Simulation summary

At the r²SCAN on HSE06 geometries level, a defect pair of Si at the B position and a B vacancy defect in hexagonal boron nitride (at the measured lattice, charge -3, spin 1/2, about C1 symmetry, nucleus: N with 2 B at 1.38 to 1.39 Å, 2.56 Å from the atom with the most spin) (remark: in a test radical the isotropic part was over 25% off the all-electron value) shows a ¹⁴N Fermi contact hyperfine constant of 8.59 MHz and an axial part b of the ¹⁴N hyperfine interaction (A∥ = a_iso + 2b) of 1.00 MHz.
According to ωB97X-D3(BJ), the reactant complex of the gas-phase oxidative addition Mo(EtCp)2 + Si2H6 → Mo(EtCp)2(SiH3)2 (spin multiplicity 3) has an internuclear distance R(Si-Si) of the bond that undergoes scission of 2.33 angstrom, a Mayer bond order of the silicon–silicon bond that breaks during the reaction of 0.94, a Mo–Si distance for the shorter bond formed in the reaction of 4.32 angstrom, a Mayer bond order (MBO) of the shorter Mo–Si bond made in the reaction of 0.00, a r(Mo–Si) for the longer of the bonds formed in the reaction of 4.38 angstrom and a bond order from Mayer analysis of the longer Mo–Si bond formed on going from reactants to products of 0.00.
According to HISS, substitutional Fe on the Ga site near the interface of SiO2 on the polar faces of GaN (3.2 Å deep in GaN, interface 1, Ga-face (0001) GaN/SiO2) (remark: one site in one model) has a 0/-1 CTL relative to the GaN VBM of 2.53 eV.
At the DFT-HSE06 level, an In vacancy near the interface of HfO2 on In-terminated InAs(001) (1.0 Å into the InAs from interface 2, the lower cation-terminated (001) face of InAs against HfO2, at a site bonded to 2 As + 2 O) (remark: one site in one model; one charge is only metastable; the defect moves or rebonds away from this site; this method missed its lab check; includes rebonding) shows an ET,vert(-1→0) − EV(InAs) of 0.39 eV, an E(q = 0, geometry of q = -1) − E(q = 0, relaxed geometry) of 0.30 eV and a ΔQ = (Σ mi ΔR_i²)^½ between charge states 0 and -1 of 5.4 amu^½ Å.
According to HSE06 + one-dimensional multiphonon theory, Sb at the Si position in Si2N2O (disilicon dinitride oxide) (space group Cmc2_1) (N↑ − N↓ equivalent to 1 μB at q = 0 and 0 μB at q = -1) (remark: such values missed their lab check badly, and real capture can be far faster) has an electron-capture cross section of the 0 charge state at 300 K, direct multiphonon process of 3.3e-22 cm², an electron-capture cross section of the 0 charge state at 150 K, direct multiphonon process of 5.1e-23 cm², an electron-capture cross section of the 0 charge state at 450 K, direct multiphonon process of 2.1e-21 cm², an electron capture coefficient Cn at 300 K by direct multiphonon capture, initial charge state 0 of 5.6e-15 cm³/s and an activation energy of the electron capture cross-section near 300 K, charge state 0 of 0.10 eV.
According to r²SCAN+rVV10//rev-vdW-DF2, Zr(cyclo[CCHCHCHCH])Cp adsorbed on Al-terminated D023-ZrAl3(110) (remark: the same calculation in rev-vdW-DF2 missed its lab check; an adsorbate's ring lies on the surface, and has nearly left its metal) has a formation energy relative to Zr(s), CH4(g) and H2(g) of 9.92 eV.
At the DFT-r2SCAN level, a Zn atom (bonded to 4 O; 3.65 Å from the defect) at an O vacancy (charge +2; the missing O was bonded to 2 In and 1 Ga; nearest metals In at 1.4 Å, In at 2.5 Å, Zn at 2.9 Å, Ga at 3.0 Å and Zn at 3.3 Å) in non-crystalline In–Ga–Zn oxide with [In]:[Ga]:[Zn] = 5:1:3 (remark: such values missed their lab check; a learned potential made the glass; includes a lasting rearrangement of the glass) shows a ⁶⁷Zn quadrupole coupling constant (C_Q) of 23.9 MHz and an EFG tensor asymmetry of 0.38.
At the B3LYP-D4/C-PCM level, the second intermediate in the aqueous cleavage of the Si-N bond of SiF3-NHSi(CH3)3 (a cluster model of SiCN) by HF (3 further explicit waters, etchant at 1 mol/L, associative path; at this point: adduct) shows a Si–N distance to the leaving group of 1.817 angstrom.
According to r²SCAN+rVV10, initially bare hexagonal La2O3(0001), after adsorbing 3.3 HF per nm² (1.20 nm² cell) (remark: a rebuilt layer, which a real surface needn't reach) has a mean QTAIM (Bader) atomic charge of added H bonded to 1 O of 0.54 e and a mean H-O bond length for added hydrogen bonded to 1 O of 0.962 angstrom.
At the DFT-r2SCAN level, W impurity at the Σ7 (321)[-111] symmetric tilt grain boundary of face-centered cubic Rh (most stable site, solute coverage of 1 atom per 0.81 nm²) shows a smallest W-Rh spacing around the W solute of 2.58 angstrom, a q_Bader of the W solute of 1.18 e and a site volume of the W solute from Voronoi tessellation of 13.3 Å³.
According to HSE06//r²SCAN+rVV10, (101)-oriented anatase-phase TiO2 with HCl adsorbed on its previously bare surface at an areal density of 7.8 nm⁻² (cell area 1.16 nm²) (remark: a rebuilt layer, which a real surface needn't reach) has a change in vacuum level on surface modification, aligned to the potential in the slab interior of 1.05 eV.
At the DFT-r2SCAN level, an interstitial Be atom in TaN (tantalum nitride) (space group P-62m) shows a Be Bader charge of 1.01 e, a Be site moment, m(Be) of 0 μ_B, a defect relaxation volume of 8.6 Å³ and a closest Be-N contact of 1.60 angstrom.
According to rev-vdW-DF2 with HSE06 band edges, an interstitial Ar atom in tetragonal lead titanate (space group P4mm) (each chemical potential set to the energy per atom of the pure element) (remark: a lower state may be missing; the guest may have taken a host atom's site; not checked against measurements) has a formation energy (EF = Eg/2) of 4.87 eV and a preferred defect charge q with the electron chemical potential at mid-gap of 0.00 e.
According to r²SCAN+rVV10, a ferroelectric Pca2_1 HfO2(001) film sandwiched between Ti-terminated TiN(111) electrodes under short-circuit conditions (8 cation planes thick, rock-salt TiN strained to fit the film, abrupt single-domain model, polarization counted from cubic fluorite, with 1 O added for each outermost cation at its top interface, polarized toward the top interface) (remark: not checked against measurements) has a polarisation along the film normal at mid-thickness as a proportion of its bulk value of 95 %.
According to RPBE//r²SCAN+rVV10, the etch step *RuCl3 + *Cl → RuCl4(g) (the Ru is an adatom, and takes Cl from the terrace) on RuAl(110) bearing 6.0 Cl per nm² on the terrace (cell area 1.00 nm²) (remark: not checked against measurements; a structure isn't fully relaxed; its electronic state is in doubt; r2SCAN+rVV10's magnetism here may be an artefact; the open-shell product is less sure; the saddle may be that of another motion) has a largest cumulative energy rise from any state to a later one on the reaction and desorption pathway of 2.45 eV.
At the ωB97M-V/C-PCM//B3LYP-D4 level, Hf-O bond scission by aqueous HF2⁻ in Hf(OSiH3)2(OH)-OSiH3 (a model cluster for Hf silicate) (microsolvated by 3 extra waters, 1 mol/L etchant, metal binds the entering ligand first) (remark: this method missed its lab check; includes the metal's uptake of water; the metal may hold too few waters; forms with a further bridge, which can be much lower, were left out) shows a free energy of intermediate 3 with respect to the isolated reactants at 25 °C (bond not yet cleaved, metal bearing a new group other than water) of -116.0 kJ mol⁻¹, a G_rel of the 4th TS (Hf–O bond-breaking step, 25 °C, separated reactants as reference) of -64.2 kJ mol⁻¹ and a ΔG(separated reactants → product complex) at 25 °C of -120.1 kJ mol⁻¹.
At the DFT-r2SCAN level, Zn at an Ru site in a-Ru50Zr50 (averaged over sites) (remark: a learned potential made the glass) shows a q_Bader(Zn) of -0.62 e, a Bader atomic volume of Zn of 17.2 Å³, a magnetic moment of the zinc atom, m(Zn) of 0 μ_B and a minimum interatomic distance to Zn of 2.65 angstrom.
According to rev-vdW-DF2, AlCl adsorbed on Al/Cu-terminated η2-CuAl (001) (b < c < a axis convention) (remark: this method missed its lab check on binding energies) has a harmonic ΔG_ads at 200 °C, 10 Pa of -0.70 eV, a harmonic ΔG_ads at 300 °C, 10 Pa of -0.46 eV and a harmonic ΔG_ads at 400 °C, 10 Pa of -0.22 eV.
At the DFT-r2SCAN level, Mo at the Ga position in cubic gallium phosphide (N↑ − N↓ equivalent to 1 μB at q = 0 and 0 μB at q = -1) (remark: such values missed their lab check) shows a relaxation energy in charge state 0, from the equilibrium geometry of charge state -1 of 0.08 eV, an electron–phonon coupling strength (Huang–Rhys factor) in charge state 0, from the geometry of charge state -1 of 2.8, an effective harmonic phonon energy of the q = 0 potential energy curve in the 0/-1 configuration coordinate diagram of 24 meV, a relaxation energy in charge state -1, from the equilibrium geometry of charge state 0 of 0.08 eV, an electron–phonon coupling strength (Huang–Rhys factor) in charge state -1, from the geometry of charge state 0 of 2.8 and an effective harmonic phonon energy of the q = -1 potential energy curve in the 0/-1 configuration coordinate diagram of 24 meV.
According to LAK with a full core hole on r²SCAN geometries, an O atom (neighbours Ga at 1.88 Å (which has 4 O), In at 2.27 Å (5 O), In at 2.28 Å (6 O), In at 2.30 Å (6 O)) in a-In-Ga-O (cation ratio In:Ga = 2:1) (quenched structure 5, no defects, broadening of 1 eV, energy axis shifted so the ZnO peak matches experiment) (remark: not checked against measurements; a learned potential made the glass) has an O K-edge absorption cross section at the 1st of 2 peaks of 1.17 Mb and an oxygen K-edge photoabsorption cross section at peak 2 of 2 of 0.89 Mb.
At the DFT-HSE06 level, a defect pair of Ga at the Mg position and a Mg vacancy defect in B1 magnesium oxide (charge 0, spin 1/2, about Cs symmetry, nucleus: O with 6 Mg at 2.08 to 2.14 Å, 2.93 Å from the atom with the most spin) (remark: HSE06, which gave the structure, may spread the hole too far) shows a smallest-magnitude principal value of the ¹⁷O hyperfine tensor of 3.00 MHz, a ¹⁷O principal hyperfine coupling constant (middle by magnitude) of 3.02 MHz, a ¹⁷O HFC principal value Aii (greatest in magnitude) of -14.0 MHz and a core-polarization contribution to the ¹⁷O isotropic hyperfine coupling constant of 4.58 MHz.
At the harmonic transition-state theory on optB88-vdW//rev-vdW-DF2 level, the bond-breaking step MoOCl3* → MoOCl2* + chlorine adatom on molybdenum (110) with a preadsorbed NH density of 10.7 nm⁻² (A = 1.12 nm²) (remark: the same calculation in rev-vdW-DF2 missed its lab check on clean surfaces' barriers; the layer rearranges into a higher form than its reference, and a lower one may exist; may be too fast, as any rise to the separated fragments isn't counted) shows a log10 of the reactive sticking coefficient at 300 °C, neglecting site blocking by the layer of 0.0.
According to HSE06 (relaxed in HSE06), interstitial O in amorphous InGaZnO4 (at a site where it rests at charge 0 as a peroxide ion, with O bonded to Ga at 1.87 Å, Zn at 2.24 Å, and O bonded to Zn at 2.02 Å, Zn at 2.17 Å, In at 2.31 Å) (remark: a learned potential made the glass; not checked against measurements, and a related check on crystals missed; one site in one model; includes a lasting rearrangement of the glass) has an effective correlation energy U_eff of -0.67 eV.
At the DFT-HSE06 level, a defect pair of F at the O position and Y at the Al position in α-alumina (charge 0, spin 1/2, about C1 symmetry, nucleus: Al with 5 O at 1.78 to 2.11 Å, 2.73 Å from the atom with the most spin) (remark: this charge is never the stable one; the isotropic part lacks core polarization) shows a smallest-magnitude principal component of A(²⁷Al) of 689 MHz, a ²⁷Al principal hyperfine constant Aii (middle in magnitude) of 690 MHz and a largest-magnitude principal component of A(²⁷Al) of 787 MHz.
At the PBEsol on HSE06 geometries level, a defect pair of Si on the Hf site and a Hf vacancy defect in zircon-type hafnium silicate (charge 0, spin 1, about C1 symmetry, nucleus: Si with 4 O at 1.60 to 1.70 Å, 4.42 Å from the atom with the most spin) (remark: the isotropic part lacks core polarization) shows a Fermi-contact hyperfine coupling a for silicon-29 of 14.2 MHz and an A_dip(²⁹Si) (A∥ = A_iso + 2A_dip) of -0.38 MHz.
At the r²SCAN+rVV10 on rescaled PBEsol geometries level, the (7 5 -1) free surface of Ir (iridium) (space group Fm-3m) (off-cut from (110), not reconstructed) (remark: not checked against measurements) shows a workfunction of 5.05 eV.
At the transition-state theory on RPBE with r²SCAN+rVV10's prefactor level, a Pt monomer on W(100) (remark: the same calculation in r2SCAN+rVV10 missed its lab check on barriers) shows a single-path hopping rate in the most favourable direction at 25 °C of 9.1 s⁻¹, a single-path hopping rate in the most favourable direction at 100 °C of 1600 s⁻¹, a single-path hopping rate in the most favourable direction at 250 °C of 610000 s⁻¹ and a single-path hopping rate in the most favourable direction at 400 °C of 1.6e+07 s⁻¹.
At the DFT-r2SCAN level, F_O-doped Zn2SnO4 (P4122) at 3.12% site fraction, 1.5×10²¹ F/cm³ (ordered neutral dopant array, site next to 3 zinc and 1 tin atoms, undoped r2SCAN cell, site symmetry 1, no spin-orbit coupling) (remark: the same calculation in HSE06 missed its lab check; another form is close in energy, and other methods may prefer it) shows a computed bandgap shift of the undoped host with the same number of added electrons and a uniform compensating background of -0.021 eV, an absorption-edge blueshift for the pristine host with as many added electrons and a uniform compensating background of 1.362 eV, an optical mass of the pristine host at the same free-electron density with compensating jellium of 0.469 mₑ and an unscreened plasma energy Ep of the undoped host with an equal conduction-electron density on a uniform positive background of 2.13 eV.
According to HSE06 on r²SCAN geometries, the 48 In atoms in a-In-Zn-O (cation ratio In:Zn = 2:1) (defect-free, melt-quenched sample 5) (remark: such values missed their lab check, which had only other elements; a learned potential made the glass) has an average magnitude of the ¹¹⁵In quadrupole coupling constant C_Q over all In atoms of 198 MHz, an average absolute ¹¹⁵In NQCC (C_Q) across the 21 sites bonded to 5 O atoms of 214 MHz and an average absolute ¹¹⁵In NQCC (C_Q) across the 26 sites bonded to 6 O atoms of 176 MHz.
According to DFT-r2SCAN, a Ga atom (bonded to 4 O at 1.83 to 1.86 Å) (the lower in coupling of 2 such) in amorphous In-Ga-Zn oxide (In:Ga:Zn = 2:3:1) (defect-free, quenched sample 5) (remark: such values missed their lab check; a learned potential made the glass) has a C_Q(⁷¹Ga) of -15.8 MHz and an EFG tensor asymmetry of 0.54.
According to r²SCAN-D4/SMD//B3LYP-D4 with 12 explicit outer waters, the dissociation of [Ti(C6H7O7)(OH)(H2O)3]²⁺ into [Ti(C6H6O7)(OH)(H2O)2]⁺, H2O and H⁺ in water (ligand, in any protonation state: citrate) (remark: the same calculation in ωB97M-V/SMD missed its lab check; the method's mean absolute error on like measurements is 2.6 log units) has a pKa (25 °C) of -6.1.
At the DFT-r2SCAN level, Sb migration by the interstitial mechanism in alpha-quartz GeO2 (space group P3121) (path: the lowest for long-range travel along one line, charge +3) (remark: a rival form or path lies close; not checked against measurements) shows a minimum eigenvalue of ΔPij = Pij(saddle) − ⟨Pij(ground state)⟩, averaged over orientations, P being the elastic dipole tensor (positive for expansion) of -2.4 eV, an intermediate principal component of the activation elastic dipole, saddle point minus orientation-averaged ground state (positive if it expands the crystal) of 1.7 eV and a largest eigenvalue of ΔPij = Pij(saddle) − ⟨Pij(ground state)⟩ averaged over orientations (positive for lattice expansion) of 2.7 eV.